{"formula": "amorphous indium-gallium oxide (1:1 In:Ga)", "case": "O atom (of a hydroxyl; neighbours Ga at 2.09 Å (which has 4 O), In at 2.40 Å (6 O), In at 2.40 Å (6 O); H at 0.973 Å; 0.97 Å from the defect) at interstitial H (charge -1; as a hydroxyl; nearest metals Ga at 2.6 Å, In at 2.6 Å, In at 2.6 Å, Ga at 3.1 Å and In at 3.2 Å)", "xc": "r2SCAN", "remark": "such values missed their lab check; a learned potential made the glass; it may ionize in a larger cell; metals trap two of the electrons, and in HSE06 such forms are almost never as stable as charge +1; includes a lasting rearrangement of the glass", "electric quadrupole coupling constant C_Q of the O-17 nucleus [MHz]": -6.14, "ηQ": 0.15}
{"formula": "amorphous gallium-zinc oxide (2:1 Ga:Zn)", "case": "O atom (bonded to 2 Ga and 1 Zn at 1.83 to 2.14 Å), defect-free, melt-quenched sample 6", "xc": "HSE06 on r²SCAN geometries", "remark": "such values missed their lab check; a learned potential made the glass; the sign means little, as η is near 1", "electric quadrupole coupling constant C_Q of the O-17 nucleus [MHz]": 3.75}
{"formula": "amorphous In-Ga-Zn oxide (In:Ga:Zn = 3:2:1)", "case": "O atom (bonded to 3 Ga and 1 Zn; 2.68 Å from the defect) at interstitial H (charge -1; as H on metal; nearest metals In at 1.8 Å, Ga at 2.0 Å, Zn at 2.0 Å, Ga at 2.8 Å and Ga at 3.1 Å)", "xc": "r2SCAN", "remark": "such values missed their lab check; a learned potential made the glass; usually not the lowest form at this charge", "electric quadrupole coupling constant C_Q of the O-17 nucleus [MHz]": -1.89, "ηQ": 0.21}
{"formula": "amorphous indium-zinc oxide (1:2 In:Zn)", "case": "O atom (bonded to 4 Zn; 3.81 Å from the defect) at an O vacancy with one H 2.9 Å away (charge -1; as H on metal; the missing O was bonded to 4 Zn; the metals nearest to the vacant site are Zn at 1.5 Å, Zn at 1.6 Å, Zn at 1.8 Å, Zn at 2.3 Å and Zn at 3.2 Å)", "xc": "LAK on r²SCAN geometries", "remark": "such values missed their lab check; a learned potential made the glass; it may ionize in a larger cell; metals trap two of the electrons, and in HSE06 such forms are almost never as stable as charge +1", "electric quadrupole coupling constant C_Q of the O-17 nucleus [MHz]": 2.33}
{"formula": "amorphous gallium-zinc oxide (1:1 Ga:Zn)", "case": "O atom (bonded to 2 Ga and 1 Zn; 2.90 Å from the defect) at an O vacancy holding one H (charge +1; as H on metal; the missing O was bonded to 3 Ga; nearest metals Ga at 1.9 Å, Ga at 2.4 Å, Ga at 2.8 Å, Zn at 2.9 Å and Zn at 3.4 Å)", "xc": "r2SCAN", "remark": "such values missed their lab check; a learned potential made the glass", "electric quadrupole coupling constant C_Q of the O-17 nucleus [MHz]": 4.73, "ηQ": 0.81}
{"formula": "amorphous gallium-zinc oxide (5:1 Ga:Zn)", "case": "O atom (bonded to 3 Ga; 2.66 Å from the defect) at an O vacancy with one H 2.4 Å away (charge -1; as H on metal; the missing O was bonded to 3 Ga; the metals nearest to the vacant site are Ga at 1.5 Å, Ga at 1.7 Å, Ga at 2.1 Å, Ga at 3.1 Å and Zn at 3.4 Å)", "xc": "HSE06 on r²SCAN geometries", "remark": "such values missed their lab check; a learned potential made the glass; metals trap two of the electrons", "electric quadrupole coupling constant C_Q of the O-17 nucleus [MHz]": 5.79}
{"formula": "amorphous indium-gallium oxide (2:1 In:Ga)", "case": "O atom (bonded to 2 In and 2 Ga at 1.91 to 2.42 Å), defect-free, melt-quenched sample 4", "xc": "HSE06 on r²SCAN geometries", "remark": "such values missed their lab check; a learned potential made the glass", "electric quadrupole coupling constant C_Q of the O-17 nucleus [MHz]": 3.18}
{"formula": "amorphous indium-zinc oxide (2:1 In:Zn)", "case": "O atom (bonded to 2 In and 2 Zn at 1.99 to 2.22 Å), defect-free, melt-quenched sample 4", "xc": "HSE06 on r²SCAN geometries", "remark": "such values missed their lab check; a learned potential made the glass", "electric quadrupole coupling constant C_Q of the O-17 nucleus [MHz]": 2.25}
{"formula": "amorphous Ga-Zn oxide (Ga:Zn = 1:2)", "case": "O atom (bonded to 1 Ga and 2 Zn; 3.65 Å from the defect) at an O vacancy holding one H (charge +1; as H on metal; the missing O was bonded to 1 Ga and 2 Zn; nearest metals Ga at 1.8 Å, Zn at 1.9 Å, Zn at 2.6 Å, Zn at 3.4 Å and Ga at 3.4 Å)", "xc": "HSE06 on r²SCAN geometries", "remark": "such values missed their lab check; a learned potential made the glass", "electric quadrupole coupling constant C_Q of the O-17 nucleus [MHz]": 5.26}
{"formula": "amorphous indium gallium zinc oxide with an atomic ratio of In:Ga:Zn = 10:1:1", "case": "O atom (bonded to 2 In and 1 Zn; to 3 In and 1 Zn without the defect; 3.59 Å from the defect) at interstitial H (charge -1; as a hydroxyl; nearest metals In at 2.5 Å, In at 2.6 Å, In at 2.7 Å, In at 2.7 Å and In at 3.0 Å)", "xc": "r2SCAN", "remark": "such values missed their lab check; a learned potential made the glass; it may ionize in a larger cell; metals trap two of the electrons, and in HSE06 such forms are almost never as stable as charge +1; includes a lasting rearrangement of the glass", "electric quadrupole coupling constant C_Q of the O-17 nucleus [MHz]": 1.76, "ηQ": 0.79}
{"formula": "amorphous indium gallium zinc oxide with an atomic ratio of In:Ga:Zn = 3:1:1", "case": "O atom (bonded to 3 In and 1 Zn; 3.74 Å from the defect) at an O vacancy (charge +2; the missing O was bonded to 3 In; nearest metals In at 2.4 Å, In at 2.5 Å, In at 3.0 Å, Zn at 3.1 Å and In at 3.2 Å)", "xc": "r2SCAN", "remark": "such values missed their lab check; a learned potential made the glass", "electric quadrupole coupling constant C_Q of the O-17 nucleus [MHz]": 2.35, "ηQ": 0.72}
{"formula": "amorphous indium gallium zinc oxide with an atomic ratio of In:Ga:Zn = 2:3:1", "case": "O atom (bonded to 1 In and 2 Ga; 3.36 Å from the defect) at interstitial H (charge -1; as a hydroxyl; nearest metals In at 2.6 Å, Ga at 2.6 Å, In at 2.7 Å, Ga at 2.8 Å and In at 2.8 Å)", "xc": "HSE06 on r²SCAN geometries", "remark": "such values missed their lab check; a learned potential made the glass; metals trap two of the electrons, and in HSE06 such forms are almost never as stable as charge +1; includes a lasting rearrangement of the glass", "electric quadrupole coupling constant C_Q of the O-17 nucleus [MHz]": 5.34}